DFT results

With GFN1-xTB (tight binding), we obtain for MoSSe (space group P-3m1) (remark: doubtful: it relaxed to a cell whose proportions differ from the given one's by over 8%) an atomic volume of 19.1 Å3/atom.